First-principles data

## clean rutile SnO2(110) slab, ordered monolayer of the carboxylic acid C7H6O2 (R-COOH → RCOO* + H*, R = phenyl, H* on a surface anion)
rev-vdW-DF2 results
remark: this kind of calculation missed its lab check; sensitive to the slab's thickness
grafting density giving the lowest per-molecule energy (of 2.33, 3.11 and 4.66): 2.33 molecules/nm²

## bare Ir(111) surface, ordered monolayer of the alcohol C4H10O (R-OH → RO* + ½ H2, R = butyl)
rev-vdW-DF2 results
remark: this kind of calculation missed its lab check
grafting density giving the lowest per-molecule energy (of 3.93, 4.49 and 5.24): 3.93 molecules/nm²

## pristine Cu2O(111), ordered monolayer of the carboxylic acid C12H25NO2 (R-COOH → RCOO* + H*, R = 11-aminoundecyl, H* on a surface anion)
optB88-vdW on rev-vdW-DF2 geometries results
remark: this kind of calculation missed its lab check; a non-stoichiometric surface may be more stable; at one density or more, not every molecule is bonded to the surface; at one density or more, protons moved, so the layer isn't quite the equation's product; at one density or more, includes a rearrangement of the surface
surface coverage giving the lowest energy per molecule, out of 3.23 and 4.84: 3.23 molecules/nm²

## bare Rh(111), ordered monolayer of the thiol C6H6S (R-SH → RS* + ½ H2, R = phenyl)
optB88-vdW on rev-vdW-DF2 geometries results
remark: this kind of calculation missed its lab check; at one density or more, a ring has leant over, and binds through its carbons
grafting density giving the lowest per-molecule energy (of 3.22, 4.02 and 4.6): 3.22 molecules/nm²

## bare NiAl(110), ordered monolayer of the carboxylic acid C11H5F17O2 (R-COOH → RCOO* + ½ H2, R = 1H,1H,2H,2H-perfluorodecyl)
rev-vdW-DF2 results
remark: this kind of calculation missed its lab check
grafting density giving the lowest per-molecule energy (of 2.47, 2.89 and 3.46): 2.89 molecules/nm²

## hydroxylated monoclinic ZrO2(-111) surface carrying 4.5 bridging OH per nm², ordered monolayer of the silanetriol C18H40O3Si (O-H* + R-Si(OH)3 → O-Si(OH)2R* + H2O, R = octadecyl)
optB88-vdW on rev-vdW-DF2 geometries results
remark: this kind of calculation missed its lab check; the silanes aren't cross-linked; at one density or more, includes a rearrangement of the surface; at one density or more, protons moved, so the layer isn't quite the equation's product
surface coverage giving the lowest energy per molecule, out of 2.25 and 4.51: 2.25 molecules/nm²

## bare Ag(111) surface, ordered monolayer of the phosphonic acid C4H11O3P (R-PO(OH)2 → RPO3* + H2, R = butyl)
BEEF-vdW on rev-vdW-DF2 geometries results
remark: this kind of calculation missed its lab check
grafting density giving the lowest per-molecule energy (of 3.47, 3.97 and 4.63): 3.47 molecules/nm²

## pristine TiN(100), ordered monolayer of the phosphonic acid C11H23O3P (R-PO(OH)2 → RPO3H* + ½ H2, R = undec-10-enyl)
BEEF-vdW on rev-vdW-DF2 geometries results
remark: this kind of calculation missed its lab check
grafting density giving the lowest per-molecule energy (of 3.2, 3.74 and 4.48): 3.74 molecules/nm²

## bare RuAl(110), ordered monolayer of the carboxylic acid C9H18O2 (R-COOH → RCOO* + ½ H2, R = octyl)
BEEF-vdW on rev-vdW-DF2 geometries results
remark: this kind of calculation missed its lab check; r2SCAN+rVV10's magnetism here may be an artefact
grafting density giving the lowest per-molecule energy (of 3.19, 3.99 and 5.32): 3.99 molecules/nm²

## bare Re(0001) surface, ordered monolayer of the carboxylic acid C9H18O2 (R-COOH → RCOO* + ½ H2, R = octyl)
r²SCAN+rVV10 on rev-vdW-DF2 geometries results
remark: this kind of calculation missed its lab check
grafting density giving the lowest per-molecule energy (of 3.81, 4.36 and 5.08): 4.36 molecules/nm²

## pristine AlN(10-10), ordered monolayer of the phosphonic acid C11H25O3P (R-PO(OH)2 → RPO3H* + H*, R = undecyl, H* on a surface anion)
BEEF-vdW on rev-vdW-DF2 geometries results
remark: this kind of calculation missed its lab check; at one density or more, protons moved, so the layer isn't quite the equation's product; at one density or more, the molecules pull a cation off the surface, and may etch it
grafting density giving the lowest per-molecule energy (of 2.59, 3.24 and 4.32): 3.24 molecules/nm²

## bare Cu(100) surface, ordered monolayer of the alcohol C12H26O (R-OH → RO* + ½ H2, R = dodecyl)
optB88-vdW on rev-vdW-DF2 geometries results
remark: this kind of calculation missed its lab check
grafting density giving the lowest per-molecule energy (of 3.94, 4.51 and 5.26): 5.26 molecules/nm²

## bare Ta(110), ordered monolayer of the alkyne C12H5F17 (R-C≡CH → RCC* + ½ H2, R = 1H,1H,2H,2H-perfluorodecyl)
r²SCAN+rVV10 on rev-vdW-DF2 geometries results
remark: this kind of calculation missed its lab check
grafting density giving the lowest per-molecule energy (of 2.61, 3.26 and 3.72): 3.26 molecules/nm²

## bare Ti(0001) surface, ordered monolayer of the amine C12H27N (R-NH2 → RNH2*, R = dodecyl)
rev-vdW-DF2 results
remark: this kind of calculation missed its lab check; r2SCAN+rVV10's magnetism here may be an artefact; at one density or more, without spin, though the layer may be magnetic
grafting density giving the lowest per-molecule energy (of 3.85, 4.49 and 5.39): 3.85 molecules/nm²

## pristine GaN(10-10), ordered monolayer of the carboxylic acid C7H6O2 (R-COOH → RCOO* + H*, R = phenyl, H* on a surface anion)
rev-vdW-DF2 results
remark: this kind of calculation missed its lab check
grafting density giving the lowest per-molecule energy (of 2.43, 3.04 and 4.06): 3.04 molecules/nm²

## H-capped Si(110) (every first-layer Si bearing a single H), ordered monolayer of the alkyne C6H10 (Si-H* + R-C≡CH → Si-CH=CHR*, R = butyl)
optB88-vdW on rev-vdW-DF2 geometries results
remark: this kind of calculation missed its lab check
surface coverage giving the lowest energy per molecule, out of 3.19 and 4.79: 3.19 molecules/nm²